Calculated properties

With MS2, we obtain for Sr4MoWO8 (Cmmm) (remark: doubtful: it includes the strain energy of another functional's geometry) a mixing enthalpy with respect to I4/mmm Sr2MoO4 and I4/mmm Sr2WO4 of -28.55 meV/atom.